Calculated properties

Within WC, C6 Ge1 Si5 (space group P31m, trigonal) (remark: doubtful: it includes the strain energy of another functional's geometry) is found to have an energy of mixing from GeC and SiC in the P-6m2 structure of -0.264 meV/atom.